DFT results

1. 15R-SiC, -0.5% isotropic strain within the (0001) plane: GFN1-xTB (tight binding) reciprocal of the direction-averaged inverse hole effective mass 1.021 m_0, energy difference ΔE with respect to the unstrained lattice 0.873 meV atom⁻¹, mean in-plane stress σ∥ (positive = tensile) -2.495 GPa [experiment: unstrained SiC (α, P63mc): hole mass = 1 m_e (weighted average)]